Simulation summary

At the B3LYP-D4/C-PCM level, the first transition state in the aqueous oxidation of the Si-H bond of Si(NH2)3-H (a cluster model of hydrogen-rich nitride or polysilazane) by HO2⁻ (3 further explicit waters, etchant at 1 mol/L, multistep oxidation; at this point: Si-O forms) shows a Si-H bond distance (bond to the leaving group) of 1.509 Å, an abs(ν<sub>imag</sub>) of 145 cm-1, an incipient Si–O bond length of 2.393 Å and an angle of the bond being formed to the leaving-group bond of 175 °.
At the B3LYP-D4/C-PCM level, the intermediate in the aqueous cleavage of the Si-H bond of Si(SiH3)(NH2)(OH)-H (a cluster model of silicon with nitrogen) by OH⁻ (3 further explicit waters, etchant at 1 mol/L, associative path; at this point: adduct) shows a Si-H bond distance (bond to the leaving group) of 1.493 Å.
At the B3LYP-D4/C-PCM level, the first transition state in the aqueous cleavage of the Si-H bond of Si(SiH3)F2-H (a cluster model of silicon) by HF2⁻ (3 further explicit waters, etchant at 1 mol/L, associative path; at this point: Si-F forms) shows a Si-H bond distance (bond to the leaving group) of 1.468 Å, an abs(ν<sub>imag</sub>) of 73 cm-1, an incipient Si–F bond length of 2.278 Å and an angle of the bond being formed to the leaving-group bond of 79 °.
At the B3LYP-D4/C-PCM level, the first transition state in the aqueous cleavage of the Si-H bond of SiH-H on an edge of a ten-atom cage cut from silicon and capped with H, as on a (100) face (a cluster model of silicon) by HF (3 further explicit waters, etchant at 1 mol/L, associative path; at this point: Si-F forms and 2 H transfers) shows a Si-H bond distance (bond to the leaving group) of 1.490 Å, an abs(ν<sub>imag</sub>) of 447 cm-1, an incipient Si–F bond length of 1.920 Å and an angle of the bond being formed to the leaving-group bond of 86 °.
According to ωB97X-D3(BJ), the gas-phase oxidative addition Ru(dmbd)(CO)2 + SiH4 → RuH(SiH3)(dmbd)(CO)2 (dmbd: 2,3-dimethylbutadiene) (remark: the bond is only partly broken in the product) has an internuclear distance R(Si-H) of the ruptured bond in the reaction product of 1.87 Å, a Mayer bond order of the broken Si-H bond in the product of 0.34, a r(Ru–Si) for the bond formed in the product of 2.41 Å, a Mayer bond order (MBO) of the newly formed Ru–Si bond in the product of 0.72, a r(Ru–H) for the bond formed in the product of 1.64 Å and a Mayer bond order (MBO) of the newly formed Ru–H bond in the product of 0.56.
At the B3LYP-D4/C-PCM level, the intermediate in the aqueous oxidation of the Si-H bond of Si(GeH3)2(SiH3)-H (a cluster model of SiGe) by H2O2 (3 further explicit waters, etchant at 1 mol/L, multistep oxidation; at this point: adduct) shows a Si-H bond distance (bond to the leaving group) of 1.494 Å, a new Si–O bond length of 1.956 Å and an angle between the newly formed bond and the leaving-group bond of 87 °.
At the PBE0-D3(BJ) level, gaseous SiH3(OtBu) shows a central-atom-to-ligand Si-H distance of 1.488 Å, a central-atom-to-ligand Si-O distance of 1.638 Å, an intrinsic atomic orbital charge on the central Si of 0.89 e and a QTAIM atomic charge q(Si) at the central atom of 2.87 e.
According to B3LYP-D4/C-PCM, the intermediate in the aqueous cleavage of the Si-H bond of SiH(SiH3)2-H (a cluster model of silicon) by water (helped by HF) (3 further explicit waters, etchant at 1 mol/L, associative path; at this point: adduct) has a Si-H bond distance (bond to the leaving group) of 1.637 Å, a new Si–O bond length of 1.886 Å and an angle between the newly formed bond and the leaving-group bond of 176 °.